| Compound | Space group | System | Method | Result |
|---|---|---|---|---|
| Bi4Se3 | R-3m | on the lattice of Bi4Te3 | PBEsol | mean nearest-neighbour (NN) spacing 3.002 Å; mean distance between the Se site and its first-shell neighbors 3.041 Å |
| Sr4Ga6O12S | I-43m | +2.25% biaxial strain in the (001) plane, other dimensions held | PBEsol | CBM effective mass 0.40 m_0 |
| PtNi3Si2 | P-6m2 | - | vdW-DF | near-Fermi-level density of states (DOS, window half-width ≈ 0.2 eV) 0.563 states/eV per atom |
| B7N3P3As | Imm2 | at 12 GPa | r2SCAN | volume 8.8 A^3/atom |
| TiCo2IrSi5 | P3m1 | - | LDA | calculated energy band gap 0.00 eV |
| FeAl5 | P-62m | spins ferromagnetic | r2SCAN | near-Fermi-level density of states (DOS, window half-width ≈ 0.4 eV) 0.341 states/eV per atom; spin polarization near the Fermi level 45.77 %; largest on-site spin moment 1.134 μ_B |
| C9H6FNO3Se | P-1 | on the lattice of C9H6FNO3S | HSE06+D3 | mean nearest-neighbour (NN) spacing 1.245 Å; ⟨dNN⟩ (Se site, 4-fold coordination) 1.699 Å |
| SrIn2S4 | I422 | - | r2SCAN | bulk modulus B0 35 GPa |